DFT results

formula & case & method & remark & result \\
\hline
methylated a-SiO2 representing SiOCH, with surface densities of 2.8 nm⁻² for Si-CH3 and 1.4 nm⁻² for OH & reaction O-H* + Si2H6 → O-SiH2(SiH3)* + H2, lateral cell area: 1.45 nm² & rev-vdW-DF2//r²SCAN+rVV10 & r2SCAN+rVV10 missed its lab check on barriers; one patch of a glass that a learned potential made; the slab may have a lower form & ETS − EIS, with the adsorbed state as initial state (IS) 1.60 eV; transition-state energy referenced to the reactants at infinite separation 1.18 eV \\
otherwise H-terminated Si(001)-(2×1) with rebonded SB steps & reaction SiH4(g) → SiH3* + H* (dissociative adsorption) at the two atoms of the upper terrace's last dimer (bare Si and bare Si), 4.73 nm² slab cell & r²SCAN+rVV10 & this method missed its lab check on barriers & surface reaction barrier from the adsorbed reactant, E_act 0.21 eV; apparent barrier referenced to separated reactants -0.02 eV; reverse barrier 2.23 eV; overall barrier height, largest energy difference between any state and a later, higher one 0.21 eV \\